Q: What does DFT-PBEsol give for polar orthorhombic (Pca21) HfO2 with Gd on 12.5% of the cation sites and compensating vacancies on 3.12% of the O sites ((111) film at -2% biaxial strain, one quasi-random Hf28Gd4O62 cell) (remark: not checked against measurements)?
A: The mean static dielectric constant at fixed strain is 22.2, the film k value (static, out-of-plane, fixed strain) is 23.4, the mean electronic dielectric constant is 5.02, the static relative permittivity ε_r along the long axis a at constant strain is 19.9, the ε_22(0), electronic plus ionic, at fixed strain is 23.3 and the clamped static relative permittivity along the polar axis c is 23.4.

Task: estimate the ωB97M-V/SMD//B3LYP-D4 result for the second intermediate in the aqueous cleavage of the Y-O bond of Y(OH)2(H2O)-OSi(OH)3 (a cluster model of a silicate of Y) by HF (3 further explicit waters, etchant at 1 mol/L, a path on which the metal first binds the new group; at this point: with the bond whole and a new group other than water on the metal).
Answer: WBI(Y–O_leaving) 0.28, IAO-derived charge of the yttrium center 1.50 e, charge of the departing O atom in the intrinsic atomic orbital basis -0.87 e and Y-F WBO (newly formed bond) 0.64